Q: What does revPBE give for the (111) surface of L12 Ni3Pt [Pm-3m] (4.2 Å film) (remark: doubtful: it includes the strain energy of another functional's geometry)?
A: The surface formation energy is 1.58 J/m^2.

Task: estimate the PET-MAD-S 1.6 (machine-learned potential) result for a Ru(10-10) slab (film thickness 4.7 Å).
Answer: surface formation energy 2.97 J/m^2

Q: What does DFT-r2SCAN give for a MoP2(010) slab [Cmc21] (film thickness 22.3 Å)?
A: The surface formation energy is 1.38 J/m^2.

Task: estimate the SevenNet-l3i5 (machine-learned potential) result for a Cd3SSeTe(010) slab [Cm] (film thickness 6.6 Å).
Answer: surface formation energy 0.27 J/m^2

Task: estimate the DFT-PBE result for a pyrite-type PtSb2(111) slab [Pa-3] (film thickness 3.7 Å) (remark: doubtful: it includes the strain energy of another functional's geometry).
Answer: surface formation energy 0.49 J/m^2

Q: What does rev-vdW-DF2 give for a CeNi2B2C(100) slab [I4/mmm] (film thickness 5.4 Å) (remark: doubtful: it includes the strain energy of another functional's geometry)?
A: The surface formation energy is 2.32 J/m^2.

In experiments on CdO (Fm-3m), the mean surface energy is 0.5 J/m² (rough surface enthalpy from heat of dissolution of powder, heat of solution calorimetry).
Task: estimate the r2SCAN+rVV10 result for the (001) surface of CdO [Fm-3m] (9.4 Å film).
Answer: surface formation energy 0.97 J/m^2

Task: estimate the DFT-r2SCAN result for a BaFe2S3(110) slab [Cmcm] (film thickness 20.3 Å) (remark: doubtful: it includes the strain energy of another functional's geometry).
Answer: surface formation energy 0.42 J/m^2

Q: What does MACE-MPA-0 (machine-learned potential) give for a β-Y2Si2O7(110) slab (film thickness 10.7 Å)?
A: The surface formation energy is 1.01 J/m^2.

In experiments on SiO2 (amorphous), the mean surface energy is 0.259 J/m² (296 K, heat of solution).
Q: What does LAK give for the (001) face of stishovite (SiO2) (film thickness 9.4 Å) (remark: doubtful: it includes the strain energy of another functional's geometry)?
A: The surface formation energy is 2.86 J/m^2.

Task: estimate the WC result for a Ta2S5(010) slab [Pmmn] (film thickness 7.5 Å) (remark: doubtful: it includes the strain energy of another functional's geometry).
Answer: surface formation energy 0.66 J/m^2

Q: What does PET-OMat-S (machine-learned potential) give for a Ni3Sn4(001) slab [C2/m] (film thickness 15.3 Å)?
A: The surface formation energy is 0.85 J/m^2.

Task: estimate the PET-OMAD-S (machine-learned potential) result for a PtPdSi2(010) slab [Pmc21] (film thickness 12.2 Å).
Answer: surface formation energy 2.12 J/m^2

Q: What does DFT-PBE give for the (110) surface of ZrMoSi [Fmmm] (6.6 Å film)?
A: The surface formation energy is 2.24 J/m^2.

Q: What does DFT-r2SCAN give for the (010) surface of HfTa2C3 [Immm] (6.7 Å film)?
A: The surface formation energy is 1.69 J/m^2.

Task: estimate the EAM (force field) result for the (001) surface of Ni2Cu3 [C2/m] (11.8 Å film).
Answer: surface formation energy 2.86 J/m^2

Task: estimate the DFT (LDA) result for a L10 NiCu(110) slab [P4/mmm] (film thickness 7.0 Å) (remark: doubtful: it includes the strain energy of another functional's geometry).
Answer: surface formation energy 2.49 J/m^2

Task: estimate the DFT (LDA) result for a PdNiSi2(010) slab [P21/m] (film thickness 8.4 Å).
Answer: surface formation energy 1.96 J/m^2

Task: estimate the DFT-PBEsol result for the (010) surface of CaMgSi [Pnma] (8.8 Å film).
Answer: surface formation energy 1.07 J/m^2

Q: What does PW91 give for an AgCu2Sn(100) slab [Pmmn] (film thickness 4.4 Å) (remark: doubtful: it includes the strain energy of another functional's geometry)?
A: The surface formation energy is 0.81 J/m^2.

Task: estimate the DFT-PBE result for a ZrSi2(001) slab [Fddd] (film thickness 11.2 Å) (remark: doubtful: it includes the strain energy of another functional's geometry).
Answer: surface formation energy 1.68 J/m^2

Task: estimate the PBE+D3(BJ) result for an In3PAsSb(010) slab [Imm2] (film thickness 6.6 Å) (remark: doubtful: it includes the strain energy of another functional's geometry).
Answer: surface formation energy 0.66 J/m^2

Q: What does MACE-MPA-0 (machine-learned potential) give for a EuGaAl2As(11-20) slab [P3m1] (film thickness 4.2 Å)?
A: The surface formation energy is 0.67 J/m^2.

Q: What does DFT-PBEsol give for a BaAl4(100) slab [I4/mmm] (film thickness 13.7 Å) (remark: doubtful: it includes the strain energy of another functional's geometry)?
A: The surface formation energy is 0.90 J/m^2.